Calculated properties

When the complex formed by Ga at the Sn position and H in an interstitial position in rutile SnO2 in P42/mnm (charge +1, spin 1/2, about C1 symmetry, nucleus: Sn with 6 O at 2.06 to 2.08 Å, 4.67 Å from the atom with the most spin) is calculated with PBEsol on HSE06 geometries (remark: the isotropic part lacks core polarization), the ¹¹⁹Sn isotropic hyperfine parameter is 29.5 MHz and the axial component b of the tin-119 hyperfine tensor (A∥ = A_iso + 2b) is 0.40 MHz.